Computed values

* wurtzite ZnSe, Sn_Zn center, site fraction 1/18: PBEsol substitution energy 1.80 eV
* Ru₃IrNiAl₅ [P4mm, tetragonal], Cu_Ni center, site fraction 1/4: r²SCAN-L (remark: doubtful: it includes the strain energy of another functional's geometry) substitution energy 0.59 eV
* Li₂InGaS₄ [I4̄, tetragonal], Ge_In center, site fraction 1/4: PET-OMat-S+D3(BJ) (machine-learned potential) substitution energy 1.16 eV
* RbLiMoO₄ [Cc, monoclinic], Pd_Li center, site fraction 1/4: PBEsol substitution energy 4.94 eV
* Ag₂GaBO₄ [I4̄, tetragonal], Zn_Ga center, site fraction 1/5: r²SCAN+D3(BJ)-ATM substitution energy 2.31 eV
* Sr₂Mg₄Sn₃Ge [C222, orthorhombic], Sb_Sn center (4-fold site), site fraction 1/9: r²SCAN (remark: doubtful: it includes the strain energy of another functional's geometry) substitution energy -0.51 eV
* CdZn₃Se₂Te₂ [Pmm2, orthorhombic], Cl_Se center (next to 4 Zn), site fraction 1/8: MACE-MPA-0+D3(BJ) (machine-learned potential) substitution energy 0.07 eV
* MnAu₂Ga [Fm3̄m, cubic], Cd_Ga center, site fraction 1/8: r²SCAN+rVV10 substitution energy -0.13 eV
* HfSnS2Se2 [C2], As substituting for S (3-fold site), 1 in 8: r²SCAN substitution energy 1.86 eV
* CdSnPSb [P1, triclinic], Pb_Sn center, site fraction 1/10: r²SCAN substitution energy 0.51 eV
* La₂RhPt₃Si₄ [C222, orthorhombic], Sr_La center, site fraction 1/6: optPBE-vdW (remark: doubtful: it includes the strain energy of another functional's geometry) substitution energy 0.90 eV
* Sr₄CaB₃N₆ [Im3̄m, cubic], P_N center, site fraction 1/12: vdW-DF-cx (remark: doubtful: it includes the strain energy of another functional's geometry) substitution energy 2.33 eV